First-principles data

formula & case & theory & remark & BDE(0 K) [eV] \\
\hline
the gas-phase dissociation Ge(NCO)4 → Ge(NCO)3 + NCO & - & r2SCAN-D4//ωB97X-D3(BJ) & not checked against measurements & 3.86 \\
gas-phase dissociation InCl2(OSiMe3) → InCl2 + OSiMe3 & - & PBE0-D3(BJ)//ωB97X-D3(BJ) & not checked against measurements & 3.50 \\
reaction SnCl$_2$(OH)$_2$(g) → SnCl$_2$(OH)(g) + OH(g) & - & r2SCAN-D4//ωB97X-D3(BJ) & not checked against measurements & 3.47 \\
Br atom loss from gaseous AsBr$_2$ to form AsBr & - & B2GP-PLYP-D3(BJ)//ωB97X-D3(BJ) & not checked against measurements & 2.57 \\
gas-phase dissociation Fe(C4H6)(CO) → Fe(CO) + 1,3-C4H6 & ligand: butadiene & ωB97M-V//ωB97X-D3(BJ) & not checked against measurements; spin-contaminated; a ground state's spin is unsure & 2.33 \\
B + SH dissociation channel of the isolated B(SH) molecule & - & r2SCAN-D4//ωB97X-D3(BJ) & not checked against measurements & 4.07 \\
F atom loss from gaseous SiF$_2$ClBr to form SiFClBr & - & ωB97M-V//ωB97X-D3(BJ) & not checked against measurements & 6.71 \\
gas-phase dissociation Te(SiMe3) → Te + SiMe3 & - & ωB97M-V//ωB97X-D3(BJ) & not checked against measurements & 2.97 \\
the gas-phase dissociation Te(SiH3)Cl → TeCl + SiH3 & - & PBE0-D3(BJ)//ωB97X-D3(BJ) & not checked against measurements & 2.50 \\
H atom loss from gaseous IrH(CO)$_4$ to form Ir(CO)$_4$ & - & PBE0-D3(BJ)//ωB97X-D3(BJ) & not checked against measurements & 3.01 \\
gas-phase dissociation GaMe2(hfac) → GaMe(hfac) + CH3 & hfac: hexafluoroacetylacetonato & r2SCAN-D4//ωB97X-D3(BJ) & not checked against measurements & 2.76 \\
Br atom loss from gaseous FeOBr to form FeO & - & PBE0-D3(BJ)//ωB97X-D3(BJ) & not checked against measurements; the double hybrid and the other functionals disagree & 3.44 \\
F atom loss from gaseous TiF$_4$(NH$_3$) to form TiF$_3$(NH$_3$) & - & B2GP-PLYP-D3(BJ)//ωB97X-D3(BJ) & not checked against measurements & 5.43 \\
the gas-phase dissociation ZrCl4(NCMe) → ZrCl4 + MeCN & NCMe: acetonitrile & PBE0-D3(BJ)//ωB97X-D3(BJ) & not checked against measurements & 0.71 \\
O atom loss from gaseous SeOBr$_2$ to form SeBr$_2$ & - & PBE0-D3(BJ)//ωB97X-D3(BJ) & not checked against measurements & 3.52 \\
F atom loss from gaseous SO$_2$F to form SO$_2$ & - & PBE0-D3(BJ)//ωB97X-D3(BJ) & not checked against measurements & 1.99 \\